DFT results

* germanium selenide, isolated sheet: PBEsol conduction band minimum below the vacuum level 3.44 eV